First-principles data

Measurements on Si3N4 (amorphous) find an electronic permittivity of 4.2. GGA-PBE predicts that alpha-Si3N4 (space group P31c) has a lowest optical phonon frequency at Γ (imaginary shown as negative) of 194.2 cm-1 and an orientationally averaged electronic relative permittivity εr,∞ of 4.295.
r2SCAN meta-GGA gives Sn2CGe (space group P-4m2) (at 2 GPa) a lowest optical phonon frequency at Γ (imaginary shown as negative) of 75.50 cm-1.